DFT results

When the band of the O-H stretch of OH bonded to Zr (the highest in wavenumber of 3 such; one mode per cell) at the reacting site before the step Zr-O-H* + HfCl4 → Zr-O-HfCl3* + HCl (earlier: ZrCl4 binds at O-H and loses Cl as HCl, then H2O replaces the grafted group's Cl with OH, releasing HCl (three times)) on hydroxylated (101) face of α-cristobalite SiO2 with 4.9 OH nm⁻² present as single silanols (1.6 nm² supercell) is calculated with rev-vdW-DF2, the bond length averaged over the stretching bonds is 0.965 Å.